Relaxed structures from a DFT study of COOH adsorbed on Ru(10-15) precovered with 1.8 PhEt per nm²

They can include metastable forms and reference structures, such as a clean host or a free molecule. Learned potentials proposed many of the starting structures, and made any amorphous part.

A slab (C25H31O2Ru100), relaxed in rev-vdW-DF2 with the first 50 atoms held:
158
Lattice="14.2115 0 0 -6.4626 11.9131 0 0 0 25" pbc="T T F"
Ru 7.378 0.919 6
Ru 6.086 3.301 6
Ru 4.793 5.684 6
Ru 3.501 8.067 6
Ru 2.208 10.449 6
Ru 0.273 0.148 6.134
Ru -1.02 2.53 6.134
Ru -2.312 4.913 6.134
Ru -3.605 7.296 6.134
Ru -4.897 9.678 6.134
Ru 4.793 1.058 6.803
Ru 3.501 3.441 6.803
Ru 2.208 5.824 6.803
Ru 0.916 8.206 6.803
Ru -0.377 10.589 6.803
Ru 11.899 0.287 6.937
Ru 10.607 2.67 6.937
Ru 9.314 5.053 6.937
Ru 8.022 7.435 6.937
Ru 6.729 9.818 6.937
Ru 2.208 1.198 7.607
Ru 0.916 3.581 7.607
Ru -0.377 5.963 7.607
Ru -1.669 8.346 7.607
Ru -2.962 10.729 7.607
Ru 9.314 0.427 7.741
Ru 8.022 2.81 7.741
Ru 6.729 5.192 7.741
Ru 5.437 7.575 7.741
Ru 4.144 9.957 7.741
Ru -0.377 1.338 8.411
Ru -1.669 3.72 8.411
Ru -2.962 6.103 8.411
Ru -4.254 8.485 8.411
Ru -5.547 10.868 8.411
Ru 6.729 0.567 8.544
Ru 5.437 2.949 8.544
Ru 4.144 5.332 8.544
Ru 2.852 7.714 8.544
Ru 1.559 10.097 8.544
Ru 11.25 1.477 9.214
Ru 9.957 3.86 9.214
Ru 8.665 6.242 9.214
Ru 7.372 8.625 9.214
Ru 6.08 11.008 9.214
Ru 4.144 0.706 9.348
Ru 2.852 3.089 9.348
Ru 1.559 5.471 9.348
Ru 0.267 7.854 9.348
Ru -1.026 10.237 9.348
Ru 8.67 1.62 10.005
Ru 7.38 4.008 10.011
Ru 6.089 6.385 10.017
Ru 4.788 8.77 10.016
Ru 3.495 11.148 10.024
Ru 1.57 0.851 10.132
Ru 0.278 3.233 10.132
Ru -1.015 5.614 10.118
Ru -2.305 8.003 10.129
Ru -3.598 10.38 10.118
Ru 6.081 1.766 10.784
Ru 4.791 4.143 10.76
Ru 3.504 6.524 10.77
Ru 2.201 8.902 10.771
Ru 0.916 11.293 10.774
Ru 11.888 3.362 10.918
Ru 10.6 5.737 10.923
Ru 8.02 10.513 10.95
Ru 13.183 0.964 10.959
Ru 9.295 8.14 10.952
Ru 3.477 1.885 11.631
Ru 2.199 4.263 11.632
Ru 0.895 6.652 11.642
Ru -0.416 9.039 11.608
Ru 10.586 1.116 11.711
Ru 9.278 3.49 11.741
Ru 7.996 5.878 11.73
Ru 6.695 8.253 11.721
Ru 5.414 10.66 11.702
Ru -1.689 11.411 11.652
Ru 0.896 2 12.331
Ru -1.726 6.82 12.329
Ru -2.984 9.15 12.327
Ru -4.242 11.572 12.316
Ru 7.965 1.27 12.449
Ru -0.417 4.422 12.379
Ru 6.68 3.634 12.468
Ru 5.402 6.013 12.459
Ru 4.105 8.359 12.455
Ru 2.826 10.783 12.559
Ru 12.596 2.212 13.127
Ru 11.244 4.604 13.125
Ru 9.993 6.966 13.066
Ru 5.455 1.459 13.223
Ru 2.859 6.158 13.234
Ru 8.743 9.324 13.17
Ru 7.451 11.703 13.165
Ru 4.182 3.805 13.31
Ru 1.549 8.489 13.263
Ru 0.23 11.022 13.305
C -0.424 4.538 14.605
H 6.034 8.88 14.623
C 2.811 11.372 14.718
H 9.988 0.286 14.784
H 0.548 5.006 14.801
C -1.605 5.368 14.827
C 6.917 9.485 14.843
H 4.394 9.9 14.806
C 3.316 10.041 14.758
C -0.549 3.117 14.923
H -1.445 6.451 14.931
H -3.033 11.67 14.897
C 4.013 4.689 15.125
H 8.507 4.747 15.13
C 6.777 10.906 15.057
H 8.142 1.868 15.165
H 0.368 2.59 15.181
C 11.227 3.401 15.216
C 8.111 8.792 15.167
C 2.477 8.929 15.165
C 1.434 11.649 15.151
H 2.286 1.896 15.323
C 12.395 2.548 15.254
C 11.353 4.828 15.269
O 3.345 5.775 15.265
H 10.225 6.659 15.284
H 8.086 7.717 15.346
H 5.795 11.314 15.308
H 5.637 1.601 15.369
C 1.081 9.179 15.357
C -4.913 9.571 15.365
C 0.579 10.536 15.416
C -6.243 11.652 15.367
H 10.264 2.953 15.465
C -4.985 10.991 15.452
H 2.949 8.04 15.588
H -3.98 9.083 15.654
H 0.137 0.741 15.778
C 7.724 1.083 15.825
H 12.325 1.588 15.772
H 0.457 8.392 15.79
C -3.714 11.735 15.777
C 10.306 5.719 15.899
H -0.373 10.704 15.928
C 8.924 5.098 16.088
C 2.599 1.282 16.183
C 6.323 1.478 16.244
O 4.512 4.187 16.28
H 3.559 1.689 16.519
H 8.224 5.833 16.512
H -3.196 11.167 16.573
H 8.37 1.066 16.728
H 6.319 2.455 16.743
H 8.964 4.249 16.788
H 5.857 0.737 16.912
H 10.692 6.077 16.874
H 1.874 1.41 17.002
H 4.234 4.801 17

A slab (C25H31O2Ru100), relaxed in rev-vdW-DF2 with the first 50 atoms held:
158
Lattice="14.2115 0 0 -6.4626 11.9131 0 0 0 25" pbc="T T F"
Ru 7.378 0.919 6
Ru 6.086 3.301 6
Ru 4.793 5.684 6
Ru 3.501 8.067 6
Ru 2.208 10.449 6
Ru 0.273 0.148 6.134
Ru -1.02 2.53 6.134
Ru -2.312 4.913 6.134
Ru -3.605 7.296 6.134
Ru -4.897 9.678 6.134
Ru 4.793 1.058 6.803
Ru 3.501 3.441 6.803
Ru 2.208 5.824 6.803
Ru 0.916 8.206 6.803
Ru -0.377 10.589 6.803
Ru 11.899 0.287 6.937
Ru 10.607 2.67 6.937
Ru 9.314 5.053 6.937
Ru 8.022 7.435 6.937
Ru 6.729 9.818 6.937
Ru 2.208 1.198 7.607
Ru 0.916 3.581 7.607
Ru -0.377 5.963 7.607
Ru -1.669 8.346 7.607
Ru -2.962 10.729 7.607
Ru 9.314 0.427 7.741
Ru 8.022 2.81 7.741
Ru 6.729 5.192 7.741
Ru 5.437 7.575 7.741
Ru 4.144 9.957 7.741
Ru -0.377 1.338 8.411
Ru -1.669 3.72 8.411
Ru -2.962 6.103 8.411
Ru -4.254 8.485 8.411
Ru -5.547 10.868 8.411
Ru 6.729 0.567 8.544
Ru 5.437 2.949 8.544
Ru 4.144 5.332 8.544
Ru 2.852 7.714 8.544
Ru 1.559 10.097 8.544
Ru 11.25 1.477 9.214
Ru 9.957 3.86 9.214
Ru 8.665 6.242 9.214
Ru 7.372 8.625 9.214
Ru 6.08 11.008 9.214
Ru 4.144 0.706 9.348
Ru 2.852 3.089 9.348
Ru 1.559 5.471 9.348
Ru 0.267 7.854 9.348
Ru -1.026 10.237 9.348
Ru 8.67 1.62 10.005
Ru 7.379 4.008 10.01
Ru 6.089 6.386 10.017
Ru 4.788 8.77 10.016
Ru 3.494 11.148 10.024
Ru 1.57 0.851 10.132
Ru 0.278 3.234 10.132
Ru -1.015 5.614 10.119
Ru -2.305 8.004 10.13
Ru -3.599 10.38 10.118
Ru 6.081 1.766 10.785
Ru 4.79 4.143 10.76
Ru 3.503 6.524 10.771
Ru 2.201 8.903 10.77
Ru 0.914 11.292 10.775
Ru 11.889 3.363 10.919
Ru 10.599 5.738 10.922
Ru 13.183 0.965 10.959
Ru 9.294 8.142 10.953
Ru 8.02 10.514 10.95
Ru 3.477 1.885 11.63
Ru 2.199 4.262 11.633
Ru 0.894 6.651 11.642
Ru -0.415 9.037 11.607
Ru 10.585 1.116 11.71
Ru 9.278 3.49 11.74
Ru 7.995 5.878 11.73
Ru 6.695 8.253 11.721
Ru 5.414 10.66 11.702
Ru -1.689 11.411 11.652
Ru 0.895 2.001 12.331
Ru -1.727 6.821 12.329
Ru -2.985 9.151 12.327
Ru -4.243 11.573 12.316
Ru 7.965 1.271 12.449
Ru -0.419 4.424 12.382
Ru 6.68 3.634 12.468
Ru 5.403 6.014 12.458
Ru 4.102 8.361 12.454
Ru 2.825 10.785 12.562
Ru 12.595 2.215 13.127
Ru 11.241 4.605 13.124
Ru 9.991 6.967 13.066
Ru 5.456 1.459 13.222
Ru 2.858 6.155 13.234
Ru 8.742 9.327 13.17
Ru 7.449 11.707 13.166
Ru 4.184 3.807 13.31
Ru 1.552 8.486 13.264
Ru 0.229 11.022 13.305
C -0.451 4.543 14.612
H 6.03 8.89 14.636
C 3.325 10.084 14.747
C 2.775 11.397 14.724
H 9.923 0.335 14.793
H 0.521 5.01 14.811
C -1.632 5.374 14.834
H 4.406 9.979 14.792
C -0.578 3.121 14.931
H -1.472 6.456 14.939
C 6.911 9.499 14.851
H -3.043 11.702 14.913
C 4.048 4.709 15.12
H 8.478 4.749 15.111
C 6.767 10.919 15.06
H 8.049 1.85 15.234
H 0.337 2.597 15.198
C 11.196 3.407 15.21
C 8.111 8.814 15.171
C 2.523 8.941 15.15
C 1.389 11.626 15.159
H 2.254 1.925 15.304
C 12.363 2.553 15.252
C 11.324 4.833 15.27
O 3.362 5.783 15.264
H 10.193 6.665 15.274
H 5.785 11.328 15.306
H 5.549 1.521 15.383
H 10.231 2.959 15.45
H 8.091 7.74 15.358
C 1.124 9.142 15.363
C -4.916 9.599 15.363
C 0.572 10.479 15.407
C -6.258 11.671 15.371
C -4.997 11.019 15.455
H 3.028 8.065 15.56
H -3.98 9.116 15.652
H 0.115 0.761 15.78
H 12.289 1.592 15.768
H 0.534 8.334 15.807
C -3.733 11.773 15.784
C 7.638 1.038 15.866
C 10.271 5.724 15.89
H -0.391 10.61 15.91
C 8.889 5.102 16.071
C 2.565 1.323 16.173
C 6.22 1.388 16.268
O 4.595 4.236 16.265
H 3.52 1.743 16.513
H 8.184 5.837 16.489
H -3.221 11.217 16.592
H 8.267 1.011 16.78
H 6.183 2.349 16.797
H 8.925 4.255 16.773
H 5.758 0.615 16.901
H 10.65 6.085 16.867
H 1.834 1.455 16.986
H 4.333 4.857 16.984

A slab (C25H31O2Ru100), relaxed in rev-vdW-DF2 with the first 50 atoms held:
158
Lattice="14.2115 0 0 -6.4626 11.9131 0 0 0 25" pbc="T T F"
Ru 7.378 0.919 6
Ru 6.086 3.301 6
Ru 4.793 5.684 6
Ru 3.501 8.067 6
Ru 2.208 10.449 6
Ru 0.273 0.148 6.134
Ru -1.02 2.53 6.134
Ru -2.312 4.913 6.134
Ru -3.605 7.296 6.134
Ru -4.897 9.678 6.134
Ru 4.793 1.058 6.803
Ru 3.501 3.441 6.803
Ru 2.208 5.824 6.803
Ru 0.916 8.206 6.803
Ru -0.377 10.589 6.803
Ru 11.899 0.287 6.937
Ru 10.607 2.67 6.937
Ru 9.314 5.053 6.937
Ru 8.022 7.435 6.937
Ru 6.729 9.818 6.937
Ru 2.208 1.198 7.607
Ru 0.916 3.581 7.607
Ru -0.377 5.963 7.607
Ru -1.669 8.346 7.607
Ru -2.962 10.729 7.607
Ru 9.314 0.427 7.741
Ru 8.022 2.81 7.741
Ru 6.729 5.192 7.741
Ru 5.437 7.575 7.741
Ru 4.144 9.957 7.741
Ru -0.377 1.338 8.411
Ru -1.669 3.72 8.411
Ru -2.962 6.103 8.411
Ru -4.254 8.485 8.411
Ru -5.547 10.868 8.411
Ru 6.729 0.567 8.544
Ru 5.437 2.949 8.544
Ru 4.144 5.332 8.544
Ru 2.852 7.714 8.544
Ru 1.559 10.097 8.544
Ru 11.25 1.477 9.214
Ru 9.957 3.86 9.214
Ru 8.665 6.242 9.214
Ru 7.372 8.625 9.214
Ru 6.08 11.008 9.214
Ru 4.144 0.706 9.348
Ru 2.852 3.089 9.348
Ru 1.559 5.471 9.348
Ru 0.267 7.854 9.348
Ru -1.026 10.237 9.348
Ru 8.668 1.616 10.02
Ru 7.382 4 10.02
Ru 6.084 6.387 10.01
Ru 4.796 8.764 10.014
Ru 3.501 11.15 10.016
Ru 1.566 0.851 10.136
Ru 0.284 3.233 10.119
Ru -1.009 5.624 10.128
Ru -2.309 8.001 10.12
Ru -3.606 10.381 10.136
Ru 6.082 1.761 10.759
Ru 4.788 4.137 10.757
Ru 3.508 6.524 10.777
Ru 2.214 8.908 10.784
Ru 0.912 11.285 10.768
Ru 13.181 1.001 10.938
Ru 10.582 5.749 10.949
Ru 9.309 8.121 10.927
Ru 11.883 3.344 10.956
Ru 8.008 10.506 10.953
Ru 3.467 1.878 11.625
Ru 2.204 4.274 11.631
Ru 0.907 6.66 11.641
Ru -0.409 9.035 11.642
Ru -1.718 11.414 11.62
Ru 10.58 1.124 11.716
Ru 9.288 3.5 11.722
Ru 7.987 5.86 11.735
Ru 6.69 8.262 11.729
Ru 5.402 10.627 11.72
Ru 0.928 2.061 12.332
Ru -0.41 4.439 12.311
Ru -1.684 6.762 12.319
Ru -2.974 9.175 12.331
Ru -4.288 11.57 12.332
Ru 7.947 1.217 12.517
Ru 6.657 3.634 12.469
Ru 5.409 6.004 12.458
Ru 4.09 8.384 12.47
Ru 2.834 10.75 12.47
Ru 11.318 4.605 13.074
Ru 7.404 11.764 13.114
Ru 12.609 2.271 13.224
Ru 10.008 6.944 13.158
Ru 1.593 8.538 13.217
Ru 8.71 9.352 13.156
Ru 5.404 1.427 13.292
Ru 4.161 3.809 13.293
Ru 2.874 6.187 13.262
Ru 0.244 10.86 13.298
H 10.907 0.181 14.739
C 8.031 1.193 14.749
H 0.6 4.952 14.743
C 11.861 0.673 14.911
H 8.913 1.829 14.868
H 7.461 5.292 14.896
C -3.314 8.265 14.915
H -2.227 8.391 14.941
C 1.758 11.677 14.931
C 0.062 1.957 15.015
H 1.035 2.464 14.995
H 9.634 4.07 15.026
C 8.123 8.013 15.023
C -4.148 9.459 15.005
H 2.784 11.287 14.974
C 0.076 0.506 15.142
C 6.733 1.749 15.12
C 4.053 4.677 15.115
H 7.038 7.883 15.081
C 6.559 11.75 15.1
C 8.937 6.816 15.166
H -3.659 10.422 15.174
C 11.863 2.052 15.261
C -1.094 2.736 15.344
O 3.469 5.8 15.284
C 10.35 6.995 15.292
C 8.679 9.298 15.299
C 5.646 0.878 15.403
H 6.665 2.795 15.42
H 1.845 8.954 15.361
H 6.397 10.723 15.432
C 0.722 10.804 15.388
C -0.608 11.351 15.356
H 0.98 0.047 15.545
H 10.938 2.558 15.537
H -1.825 4.739 15.477
C 8.222 5.575 15.65
H -3.216 6.218 15.697
H -1.433 10.704 15.666
C 0.304 4.848 15.804
H 8.106 10.069 15.801
H 4.756 1.275 15.902
C -1.026 4.124 15.94
H 0.153 8.812 15.938
C 9.121 4.392 15.956
C 1.045 9.458 15.978
O 4.529 4.098 16.249
H 0.239 5.866 16.217
H 8.539 3.542 16.337
H 1.116 4.322 16.329
H 7.654 5.854 16.559
H 9.885 4.634 16.712
H -1.293 4.034 17.012
H 4.324 4.712 16.993
C 1.582 9.538 17.414
H 2.497 10.147 17.456
H 1.82 8.535 17.797
H 0.836 9.999 18.079

A slab (C25H31O2Ru100), relaxed in rev-vdW-DF2 with the first 50 atoms held:
158
Lattice="14.2115 0 0 -6.4626 11.9131 0 0 0 25" pbc="T T F"
Ru 7.378 0.919 6
Ru 6.086 3.301 6
Ru 4.793 5.684 6
Ru 3.501 8.067 6
Ru 2.208 10.449 6
Ru 0.273 0.148 6.134
Ru -1.02 2.53 6.134
Ru -2.312 4.913 6.134
Ru -3.605 7.296 6.134
Ru -4.897 9.678 6.134
Ru 4.793 1.058 6.803
Ru 3.501 3.441 6.803
Ru 2.208 5.824 6.803
Ru 0.916 8.206 6.803
Ru -0.377 10.589 6.803
Ru 11.899 0.287 6.937
Ru 10.607 2.67 6.937
Ru 9.314 5.053 6.937
Ru 8.022 7.435 6.937
Ru 6.729 9.818 6.937
Ru 2.208 1.198 7.607
Ru 0.916 3.581 7.607
Ru -0.377 5.963 7.607
Ru -1.669 8.346 7.607
Ru -2.962 10.729 7.607
Ru 9.314 0.427 7.741
Ru 8.022 2.81 7.741
Ru 6.729 5.192 7.741
Ru 5.437 7.575 7.741
Ru 4.144 9.957 7.741
Ru -0.377 1.338 8.411
Ru -1.669 3.72 8.411
Ru -2.962 6.103 8.411
Ru -4.254 8.485 8.411
Ru -5.547 10.868 8.411
Ru 6.729 0.567 8.544
Ru 5.437 2.949 8.544
Ru 4.144 5.332 8.544
Ru 2.852 7.714 8.544
Ru 1.559 10.097 8.544
Ru 11.25 1.477 9.214
Ru 9.957 3.86 9.214
Ru 8.665 6.242 9.214
Ru 7.372 8.625 9.214
Ru 6.08 11.008 9.214
Ru 4.144 0.706 9.348
Ru 2.852 3.089 9.348
Ru 1.559 5.471 9.348
Ru 0.267 7.854 9.348
Ru -1.026 10.237 9.348
Ru 8.666 1.615 10.017
Ru 7.381 4.002 10.008
Ru 6.091 6.388 10.006
Ru 4.792 8.766 10.009
Ru 3.493 11.146 10.021
Ru 1.567 0.86 10.13
Ru 0.271 3.225 10.139
Ru -1.012 5.612 10.138
Ru -2.309 7.995 10.117
Ru -3.591 10.385 10.133
Ru 6.083 1.765 10.777
Ru 4.792 4.141 10.76
Ru 3.5 6.516 10.783
Ru 2.2 8.905 10.781
Ru 0.917 11.287 10.768
Ru 13.18 0.98 10.924
Ru 11.876 3.367 10.936
Ru 10.601 5.753 10.938
Ru 9.301 8.112 10.949
Ru 8.002 10.51 10.923
Ru 3.477 1.913 11.636
Ru 2.182 4.277 11.627
Ru 0.881 6.652 11.644
Ru -0.418 9.033 11.616
Ru -1.693 11.424 11.64
Ru 10.583 1.114 11.716
Ru 9.285 3.478 11.714
Ru 7.984 5.882 11.721
Ru 6.702 8.266 11.724
Ru 5.406 10.642 11.717
Ru -0.428 4.41 12.331
Ru -1.666 6.818 12.329
Ru -3.004 9.188 12.321
Ru -4.287 11.521 12.318
Ru 4.116 8.365 12.449
Ru 7.957 1.259 12.459
Ru 0.891 2.019 12.457
Ru 6.704 3.634 12.452
Ru 5.397 6.014 12.465
Ru 2.835 10.782 12.57
Ru 12.513 2.167 13.126
Ru 11.297 4.614 13.139
Ru 8.725 9.353 13.065
Ru 7.402 11.672 13.111
Ru 5.405 1.431 13.241
Ru 2.911 6.17 13.215
Ru 9.969 6.993 13.191
Ru 4.208 3.838 13.296
Ru 1.596 8.482 13.295
Ru 0.21 10.981 13.272
C 1.345 1.475 14.718
C 2.688 11.511 14.739
H 9.765 0.501 14.772
H 2.424 1.633 14.802
H 2.07 4.04 14.845
H 8.401 4.611 14.778
C 3.329 10.24 14.766
H 4.422 10.209 14.827
C 0.84 0.117 14.945
C 0.491 2.59 14.887
H 0.46 4.75 14.871
C 9.287 5.236 14.926
H 6.956 6.651 14.895
C -2.703 6.855 15.018
H -1.815 7.498 15.021
C -0.932 2.369 15.117
C 5.037 3.301 15.063
C 1.28 11.631 15.109
C 12.773 1.024 15.203
C 10.55 4.582 15.166
C -2.5 5.418 15.153
C 9.075 6.629 15.183
C 2.6 9.031 15.171
H -4.887 11.271 15.226
O 5.484 2.13 15.272
C 1.064 3.921 15.294
C -3.969 7.455 15.301
H 7.643 8.22 15.306
C 7.206 11.814 15.256
H 4.342 7.795 15.429
C 1.182 9.155 15.375
C 0.534 10.447 15.388
H 7.377 0.682 15.467
H -1.541 5.084 15.548
C 7.706 7.138 15.546
H 11.755 0.873 15.571
H -1.476 3.15 15.649
H 10.555 3.564 15.562
H -4.043 8.495 15.625
H 6.878 10.879 15.718
H 4.768 4.99 15.814
H 2.817 7.014 15.889
C 3.372 7.972 15.931
H 0.658 8.323 15.859
H -0.444 10.537 15.869
O 5.116 4.13 16.136
C 1.161 4.06 16.82
C 7.379 6.895 17.024
H 1.573 5.046 17.089
H 1.826 3.289 17.238
H 7.359 5.818 17.248
H 0.178 3.961 17.305
H 6.394 7.313 17.278
C 3.595 8.373 17.396
H 4.189 9.298 17.463
H 8.127 7.367 17.68
H 4.13 7.585 17.948
H 2.636 8.553 17.904
